First-principles data

## orthorhombic MgInBr3 in Pnma, orthorhombic
DD-RSH-CAM with spin-orbit coupling results
calculated bandgap: 3.0 eV

## orthorhombic NiPt5(131) slab in Cmmm, orthorhombic
r2SCAN results
surface energy per unit area: 1.7 J/m2